DFT results

Compound  Space group  System  Functional  Remark  Result
InGaAs2  I-42d  As on In's site  HSE  -  transition level above valence band (+2/+1) 0.30 eV; transition level below conduction band (+2/+1) 0.56 eV; transition level above valence band (+1/0) 0.66 eV; transition level below conduction band (+1/0) 0.20 eV
Ca2Pt2Ag  C2/c  -  r²SCAN  -  field gradient Vzz (Pt) -31.6 ×10²¹ V/m²; field gradient's asymmetry (Pt) 0.92
barium strontium titanium oxide (BaSr3Ti4O12)  I4mm  O vacancy (V_O), crystallographic site 8c, frac. coords. [0.25, 0.25, 0.51]  DD-RSH-CAM  further charges may be stable; By its imaginary polar vibration the perfect crystal would distort at 0 K, and these numbers are for the undistorted form  transition level below conduction band (+2/+1) 0.48 eV
sodium iridium chloride (Na3IrCl7)  Cm  -  r2SCAN+rVV10  -  field gradient Vzz (Ir) -32.0 ×10²¹ V/m²; field gradient's asymmetry (Ir) 0.02; quadrupole coupling size (Ir) 632 MHz; highest NQR line (Ir) 316 MHz
half-Heusler TiRhSb  F-43m  mobile holes (h⁺)  HSE06 + spin-orbit coupling  -  Seebeck coefficient at 600 K (doping 1e+18 per cm³) 699 μV/K; Seebeck coefficient at 600 K (doping 1e+19 per cm³) 501 μV/K; Seebeck coefficient at 600 K (doping 1e+20 per cm³) 307 μV/K; Seebeck coefficient at 600 K (doping 1e+21 per cm³) 138 μV/K
Sr5Ge2N6  C2/c  native Ge interstitial (Ge_i)  HSE  -  transition level below conduction band (0/-1) 0.50 eV
P63/mmc Os(0001) on Pn-3m SiC2N4(111)  -  -  r2SCAN+rVV10  this method failed a lab check: work of separation  work of separation 0.84 J/m²
NiAs2O  C2/m  -  r²SCAN  -  formation energy -0.38 eV per atom
barium calcium silicide (BaCaSi)  Pnma  free carriers (electrons)  HSE06 + spin-orbit coupling  -  highest power factor over relaxation time (300 K) 3.3 ×10¹⁰ W/(m K² s); highest power factor over relaxation time (600 K) 11 ×10¹⁰ W/(m K² s); highest power factor over relaxation time (900 K) 19 ×10¹⁰ W/(m K² s)
Sr2NbN3  C2/c  C on N's site, site 4e at 0 0.59 0.25, in the growth that favours it most  r2SCAN with HSE06 band edges  -  formation energy with Fermi level in mid gap 1.14 eV
intermetallic BaRhIrCu  R3m  -  r²SCAN  -  field gradient Vzz (Ir) 19.3 ×10²¹ V/m²; field gradient's asymmetry (Ir) 0.00; quadrupole coupling size (Ir) 381 MHz; highest NQR line (Ir) 191 MHz
YAgAu  Cmcm  197Au Mössbauer spectrum  r²SCAN  -  quadrupole splitting (Au) -1.50 mm/s; field gradient Vzz (Au) -13.7 ×10²¹ V/m²; field gradient's asymmetry (Au) 0.43
palladium telluride (Pd2Te)  Pnma  -  r²SCAN  -  width of hyperbolic range 0.00 eV
Ni3Pt2  Pm  -  r2SCAN + spin-orbit coupling  -  magnetic anisotropy energy 0.16 meV per magnetic atom; magnetic anisotropy field 5.3 T
tetragonal BaTiO3  -  Al-for-Ti substitution (Al_Ti), at the defect's most favorable μ limit  r2SCAN with HSE06 band edges  By its imaginary polar vibration the perfect crystal would distort at 0 K, and these numbers are for the undistorted form  formation energy with Fermi level at valence band top (charge +1) 1.00 eV; formation energy with Fermi level at valence band top (charge 0) 1.60 eV
nickel iron oxide (NiFeO3)  R3  -  r2SCAN+U  -  rms displacement at 298 K (Ni, c) 0.065 Å; rms displacement at 298 K (Ni, perpendicular to c) 0.063 Å; rms displacement at 298 K (Fe, c) 0.062 Å; rms displacement at 298 K (Fe, perpendicular to c) 0.058 Å; rms displacement at 298 K (O, c) 0.072 Å; rms displacement at 298 K (O, perpendicular to c) 0.069 Å
strontium gallium oxide (Sr5Ga6O14)  P21/c  Ga-on-Sr antisite (Ga_Sr), site multiplicity 4, Wyckoff letter e, coordinates 0.16 0.09 0.47  r2SCAN with HSE06 band edges  -  relaxation energy (hole capture at charge 0) 1.67 eV; emission peak if radiative (hole capture at charge 0) 1.52 eV
intermetallic PtAgAu2  P4/mmm  -  r²SCAN  -  quadrupole coupling size (Au) 16.7 MHz; highest NQR line (Au) 8.35 MHz
intermetallic Cs2NaAu2  C2/c  -  r²SCAN  -  field gradient Vzz (Au) -16.1 ×10²¹ V/m²; field gradient's asymmetry (Au) 0.79; quadrupole coupling size (Au) 213 MHz; highest NQR line (Au) 117 MHz
BiIr2O6  P-31m  -  r²SCAN  -  quadrupole coupling size (Ir) 132 MHz; highest NQR line (Ir) 66.0 MHz
intermetallic Zr2CoAu  P4/mmm  Au-197 Moessbauer spectrometry  r²SCAN  -  quadrupole splitting (Au) -1.37 mm/s; field gradient Vzz (Au) -12.9 ×10²¹ V/m²; field gradient's asymmetry (Au) 0.00
Pt7InB2  C222  -  r²SCAN  -  elastic constant (C44) 29.6 GPa
Mg2SiO4  P-3m1  Sm on Mg's site, site 1a at 0 0 0, in the growth that favours it most  r2SCAN with HSE06 band edges  further charges may be stable  formation energy with Fermi level at valence band top (charge +1) -4.38 eV; formation energy with Fermi level at valence band top (charge 0) 1.37 eV
LaFeAsO(102) surface  P4/nmm  outermost layer FeO, subsurface As, from the bulk band edges  HSE  -  surface electron affinity 2.94 eV